RPBE at r2SCAN's lattice run on α-quartz silica, complex of a Ge-on-Si substitution and a C-on-O substitution, q = 0, point group C1 finished: C–Si bond length at the defect = 1.801 Å
DFT-r2SCAN run on cubic scandium trialuminide (space group Pm3̄m), L12 structure, in shear on (111) along [11-2], other stresses relaxed finished: shortest Al–Al bond length at peak stress among bonds present in the unstrained crystal = 2.85 Å, d_max(Al–Al) at peak stress over the neighbour pairs of the undeformed lattice = 3.26 Å, shortest Al–Sc bond length at peak stress among bonds present in the unstrained crystal = 2.85 Å, length of the longest original Al–Sc bond at the stress maximum = 3.26 Å